## SrMgAgAu2 (space group I-4m2)
r²SCAN results
DOS at the Fermi level (SOC included): 0.35 per eV per atom

## Fe2Ni3Ir (space group P2_1/m)
r²SCAN results
DOS at the Fermi level (SOC included): 0.50 per eV per atom
atomization energy per atom with SOC: 4.99 eV/atom

## Y6Al2Sb (space group Immm)
r²SCAN results
DOS at the Fermi level (SOC included): 0.67 per eV per atom

## La2Ir4ZnSn3 (space group P-4m2)
r²SCAN results
DOS at the Fermi level (SOC included): 0.65 per eV per atom

## LaY4Sb5 (space group Immm)
r2SCAN+rVV10 results
DOS at the Fermi level (SOC included): 0.11 per eV per atom

## BaCaAu2Ga2 (space group P-3m1)
r²SCAN results
DOS at the Fermi level (SOC included): 0.77 per eV per atom

## La4AuPS2 (space group P2/m)
r2SCAN+rVV10 results
DOS at the Fermi level (SOC included): 0.67 per eV per atom

## Ca2Ir2InGa3 (space group Cm)
r²SCAN results
DOS at the Fermi level (SOC included): 0.50 per eV per atom

## IrZnSn (space group P4/nmm)
r²SCAN results
DOS at the Fermi level (SOC included): 0.27 per eV per atom

## YbAl3AmO7 (space group Cmm2)
r²SCAN results
DOS at the Fermi level (SOC included): 0.93 per eV per atom

## Cs2NpSe4 (space group I4/mmm)
r2SCAN+rVV10 results
DOS at the Fermi level (SOC included): 0.60 per eV per atom

## In4Sb3As (space group P-43m)
r2SCAN+rVV10 results
DOS at the Fermi level (SOC included): 0.00 per eV per atom

## Y4SnBi3 (space group Pm-3m)
r2SCAN+rVV10 results
DOS at the Fermi level (SOC included): 0.30 per eV per atom

## CaPtAuAl5 (space group Imm2)
r²SCAN results
DOS at the Fermi level (SOC included): 0.24 per eV per atom

## Ba2AcNpN4 (space group P2/m)
r²SCAN results
DOS at the Fermi level (SOC included): 0.24 per eV per atom

## EuZrSb2 (space group R-3m)
r2SCAN+rVV10 results
DOS at the Fermi level (SOC included): 0.62 per eV per atom